Crystal & Space group & Case & Method & Remark & Result \\
\hline
Sc2MoAl2Ga & C2/m & +3.6% shear strain between [010] and [100] & PBEsol & - & lowest optical phonon at the zone centre (negative if imaginary) 123.0 cm⁻¹ \\
rhombohedral RbCO$_{3}$ & No. 167 & -2.4% biaxial strain in the (11-20) plane & PET-OMat-S (machine-learned potential) & - & lowest optical phonon at the zone centre (negative if imaginary) -31.90 cm⁻¹ \\
AgAuCuSbS4 & P222 & - & r2SCAN & - & lowest optical phonon at the zone centre (negative if imaginary) -56.26 cm⁻¹ \\
tetragonal zircon BiVO$_{4}$ & - & +1.6% uniaxial strain along [100], other dimensions held & MACE-MPA-0 (machine-learned potential) & - & lowest optical phonon at the zone centre (negative if imaginary) 48.87 cm⁻¹ \\
VTiSiC3 & P3m1 & - & HISS & - & lowest optical phonon at the zone centre (negative if imaginary) 118.7 cm⁻¹ \\
monoclinic CaAl$_{2}$O$_{4}$ & No. 11 & +0.8% biaxial strain in the (001) plane & r2SCAN & - & lowest optical phonon at the zone centre (negative if imaginary) 151.4 cm⁻¹ \\
hexagonal Sb$_{2}$Te & No. 164 & +3% biaxial strain in the (0001) plane, other dimensions held & BEEF-vdW & - & lowest optical phonon at the zone centre (negative if imaginary) 15.26 cm⁻¹ \\
Ti6N & Cmmm & - & HSE06 & - & lowest optical phonon at the zone centre (negative if imaginary) 108.8 cm⁻¹ \\
tetragonal Sc$_{3}$Pd$_{2}$Ag & No. 123 & - & HSE06 & - & lowest optical phonon at the zone centre (negative if imaginary) 73.00 cm⁻¹ \\
Sr5MgS6 & C2/m & -1.2% uniaxial strain along [010] & r2SCAN & - & lowest optical phonon at the zone centre (negative if imaginary) 93.71 cm⁻¹ \\
hexagonal Mg$_{2}$CaBN$_{3}$ & No. 194 & -1.5% biaxial strain in the (0001) plane, other dimensions held & PBEsol & - & lowest optical phonon at the zone centre (negative if imaginary) 43.26 cm⁻¹ \\
AsOF & P21 & - & rVV10 & - & lowest optical phonon at the zone centre (negative if imaginary) 59.72 cm⁻¹ \\
hexagonal In$_{3}$PAs$_{2}$ & No. 186 & - & PBEsol & - & lowest optical phonon at the zone centre (negative if imaginary) 28.11 cm⁻¹; mean lattice thermal conductivity at 300 K 21.77 W/(m K); lattice thermal conductivity across the c axis at 300 K 22.80 W/(m K); lattice thermal conductivity along the c axis at 300 K 19.71 W/(m K); mean lattice thermal conductivity at 300 K with a single isotope of each element 21.82 W/(m K) \\
GeSiCSn & Cc & at 2.5 GPa & r2SCAN & - & lowest optical phonon at the zone centre (negative if imaginary) 101.7 cm⁻¹ \\
SnGeHfO6 & P312 & - & PBEsol & - & lowest optical phonon at the zone centre (negative if imaginary) 73.45 cm⁻¹; mean electronic relative permittivity 4.909; long-wavelength refractive index (mean over directions) 2.216 \\
Zr2Ta2SiGe & Imma & +2% biaxial strain in the (001) plane, other dimensions held & PBEsol & - & lowest optical phonon at the zone centre (negative if imaginary) 59.42 cm⁻¹ \\
trigonal Ca$_{2}$MnI$_{6}$ & No. 162 & - & rVV10 & - & lowest optical phonon at the zone centre (negative if imaginary) 33.99 cm⁻¹ \\
tetragonal CoPb$_{2}$ & No. 140 & - & SevenNet-0 (machine-learned potential) & - & lowest optical phonon at the zone centre (negative if imaginary) 46.59 cm⁻¹ \\
monoclinic AgIn$_{2}$S$_{3}$I & No. 8 & - & LDA & - & lowest optical phonon at the zone centre (negative if imaginary) 21.94 cm⁻¹ \\
hexagonal ScPdGa & No. 187 & - & PBEsol & - & lowest optical phonon at the zone centre (negative if imaginary) 100.9 cm⁻¹; resistivity from phonons at 300 K (in the basal plane) 58.07 μΩ cm; resistivity from phonons at 300 K (along c) 40.41 μΩ cm; electron-phonon coupling constant λ 0.796; electrons' mean free path at 300 K 2.745 nm \\
monoclinic Li$_{5}$CuO$_{4}$ & No. 12 & -1.5% biaxial strain in the (100) plane & r2SCAN & - & lowest optical phonon at the zone centre (negative if imaginary) 253.1 cm⁻¹ \\
monoclinic Hf$_{3}$Se$_{4}$Te$_{2}$ & No. 12 & -4.5% biaxial strain in the (100) plane & r2SCAN+D3(BJ) & - & lowest optical phonon at the zone centre (negative if imaginary) 45.04 cm⁻¹ \\
tetragonal SrMgZnGa$_{2}$ & No. 119 & at 4 GPa & HSE06 & - & lowest optical phonon at the zone centre (negative if imaginary) 100.8 cm⁻¹ \\
Na4SSe & R-3m & - & PBEsol & - & lowest optical phonon at the zone centre (negative if imaginary) 81.91 cm⁻¹; mean lattice thermal conductivity at 300 K 3.128 W/(m K); lattice thermal conductivity across the c axis at 300 K 3.257 W/(m K); lattice thermal conductivity along the c axis at 300 K 2.869 W/(m K); mean lattice thermal conductivity at 300 K with a single isotope of each element 3.147 W/(m K) \\
Sr2CoZnO2Se2 & P3m1 & -1.5% uniaxial strain along [11-20], other dimensions held & PBEsol & not the ground state & lowest optical phonon at the zone centre (negative if imaginary) 58.99 cm⁻¹ \\
CoPt2NiSi2 & R3m & - & HSE06 & - & lowest optical phonon at the zone centre (negative if imaginary) 110.5 cm⁻¹ \\
tetragonal Mg$_{2}$CdZnTe$_{4}$ & No. 115 & +3% biaxial strain in the (110) plane & r2SCAN & - & lowest optical phonon at the zone centre (negative if imaginary) 34.30 cm⁻¹; mean electronic relative permittivity 6.208; long-wavelength refractive index (mean over directions) 2.492 \\
trigonal BaBiAsO$_{6}$ & No. 149 & - & BEEF-vdW & - & lowest optical phonon at the zone centre (negative if imaginary) 86.41 cm⁻¹ \\
monoclinic AgSbS & No. 12 & at 3 GPa & AM05 & - & lowest optical phonon at the zone centre (negative if imaginary) 42.66 cm⁻¹ \\
1T-VSe$_{2}$ & - & +1.6% biaxial strain in the (0001) plane & r2SCAN+D3(BJ) & - & lowest optical phonon at the zone centre (negative if imaginary) 114.5 cm⁻¹ \\
CuO & F-43m & -2.4% uniaxial strain along [110] & MACE-MPA-0 (machine-learned potential) & - & lowest optical phonon at the zone centre (negative if imaginary) 287.3 cm⁻¹ \\
hexagonal Zr$_{2}$Se & No. 194 & - & r2SCAN & - & lowest optical phonon at the zone centre (negative if imaginary) 82.03 cm⁻¹ \\